First-principles data

The Mössbauer hyperfine parameters of 121Sb in NaSb(CO3)(SO4) (P21, No. 4) was studied in DFT-r2SCAN, where its Sb isomer shift relative to InSb equals -6.68 mm/s, its quadrupole coupling eQV_zz at the Sb site equals 17.88 mm/s, its electric field gradient (EFG) Vzz at antimony nuclei equals -40.8 ×10²¹ V/m² and its EFG asymmetry (Sb) equals 0.36. The Mössbauer hyperfine parameters of 121Sb in NaSnSb (P63mc, No. 186) was studied in r2SCAN+rVV10, where its Sb isomer shift relative to InSb equals -0.25 mm/s, its quadrupole coupling eQV_zz at the Sb site equals 3.65 mm/s, its electric field gradient (EFG) Vzz at antimony nuclei equals -8.32 ×10²¹ V/m² and its EFG asymmetry (Sb) equals 0.00. The 121Sb Mössbauer spectrum of LaMg2Sb2 (I4/mmm) was studied in r2SCAN+rVV10, where its Sb isomer shift relative to InSb equals 0.65 mm/s, its quadrupole coupling eQV_zz at the Sb site equals -4.41 mm/s, its electric field gradient (EFG) Vzz at antimony nuclei equals 10.1 ×10²¹ V/m² and its EFG asymmetry (Sb) equals 0.00. The Mössbauer hyperfine parameters of 121Sb in Ca3Ni6Sb4As2 (Immm, No. 71) was studied in DFT-r2SCAN, where its Sb isomer shift relative to InSb equals 1.26 mm/s, its quadrupole coupling eQV_zz at the Sb site equals -9.71 mm/s, its electric field gradient (EFG) Vzz at antimony nuclei equals 22.2 ×10²¹ V/m² and its EFG asymmetry (Sb) equals 0.12. The 121Sb Mössbauer spectrum of Rh3Sb (Pm-3m) was studied in DFT-r2SCAN, where its Sb isomer shift relative to InSb equals 1.74 mm/s and its quadrupole coupling eQV_zz at the Sb site equals 0.00 mm/s. The Mössbauer hyperfine parameters of 121Sb in AmSbO4 (P21/c, No. 14) was studied in DFT-r2SCAN, where its Sb isomer shift relative to InSb equals 7.82 mm/s, its quadrupole coupling eQV_zz at the Sb site equals -2.51 mm/s, its electric field gradient (EFG) Vzz at antimony nuclei equals 5.72 ×10²¹ V/m² and its EFG asymmetry (Sb) equals 0.17. The Mössbauer hyperfine parameters of 121Sb in Pd8CuSb2 (Immm, No. 71) was studied in DFT-r2SCAN, where its Sb isomer shift relative to InSb equals 1.90 mm/s, its quadrupole coupling eQV_zz at the Sb site equals 1.19 mm/s, its electric field gradient (EFG) Vzz at antimony nuclei equals -2.72 ×10²¹ V/m² and its EFG asymmetry (Sb) equals 0.52. Within DFT-r2SCAN, the Mössbauer hyperfine parameters of 121Sb in PtAgSb (F-43m, No. 216) is found to have a Sb isomer shift relative to InSb of -0.12 mm/s and a quadrupole coupling eQV_zz at the Sb site of 0.00 mm/s. Within r2SCAN+rVV10, the Mössbauer hyperfine parameters of 121Sb in copper antimony diselenide (R3m, No. 160) is found to have a Sb isomer shift relative to InSb of -6.37 mm/s and a quadrupole coupling eQV_zz at the Sb site of -0.02 mm/s. Within DFT-r2SCAN, the Mössbauer hyperfine parameters of 121Sb in PuSb4O12 (Im-3, No. 204) is found to have a Sb isomer shift relative to InSb of 8.59 mm/s, a quadrupole coupling eQV_zz at the Sb site of 2.40 mm/s, an electric field gradient (EFG) Vzz at antimony nuclei of -5.47 ×10²¹ V/m² and an EFG asymmetry (Sb) of 0.00. Within DFT-r2SCAN, the Mössbauer hyperfine parameters of 121Sb in Hf4C2Sb (Cmcm, No. 63) is found to have a Sb isomer shift relative to InSb of 2.14 mm/s, a quadrupole coupling eQV_zz at the Sb site of 5.11 mm/s, an electric field gradient (EFG) Vzz at antimony nuclei of -11.7 ×10²¹ V/m² and an EFG asymmetry (Sb) of 0.47. The 121Sb Mössbauer spectrum of RaThSb2 (R-3m) was studied in r2SCAN+rVV10, where its Sb isomer shift relative to InSb equals 1.04 mm/s, its quadrupole coupling eQV_zz at the Sb site equals -0.57 mm/s, its electric field gradient (EFG) Vzz at antimony nuclei equals 1.30 ×10²¹ V/m² and its EFG asymmetry (Sb) equals 0.00.